Co3Ru2 in C2/m was studied in r2SCAN, where its shortest distance between two atoms equals 2.547 Å. Within HSE06, the (11-20) surface plane of ZnCs4As2 in R-3m (film 9.2 angstroms in thickness) is found to have a mean distance to the nearest neighbour of 3.032 Å, a distance between the film's outermost nuclei of 6.511 Å and a shortest distance between two atoms of 2.310 Å. Within MS2, Sn3Si3N8 in Pm is found to have a volume of 13.1 Å³/atom. Within optB86b-vdW, a neutral vacant Cd site (Va_Cd) (site 3 of 3) in HgCd3Te4 in P3m1 (32-site supercell, all Δμ = 0 relative to the elemental phases) (remark: doubtful: it includes the strain energy of another functional's geometry) is found to have a formation energy of 2.25 eV. Within r2SCAN, the (0001) surface plane of Bi6AuPd3Sb2 in R-3 (film 4.0 angstroms in thickness) (remark: doubtful: the cells may differ in a second way, such as a distortion that only some of them made, so their differences needn't come from the stated change) is found to have a surface energy of 0.33 J/m2. Within PBEsol, Zr3Ti3Sn2Pb in P-62m is found to have a volume of 20.5 Å³/atom. A neutral vacant N site (Va_N) (site 2 of 7) in InSc4Y2N7 in Imm2 (28-site supercell, all Δμ = 0 relative to the elemental phases) was studied in PBEsol, where its formation energy equals 2.18 eV. IrCoTi2As2 in P-4m2 was studied in SevenNet-l3i5+D3(BJ) (machine-learned potential), where its bulk modulus equals 140 GPa. Within HISS+SOC, the (110) surface plane of half-Heusler lithium zinc arsenide in F-43m (film 4.2 angstroms in thickness) is found to have an ionization energy of 4.75 eV. Within SevenNet-l3i5 (machine-learned potential), chalcopyrite CdSiSb2 is found to have a formation energy of 0.06 eV/atom. Within PBEsol, Sc5Si3 in P63/mcm is found to have a density of states within about 0.4 eV of the Fermi level of 0.696 states/eV per atom. Within optB88-vdW, SrLa2AlO in P2/m is found to have a density of states within about 0.4 eV of the Fermi level of 0.573 states/eV per atom.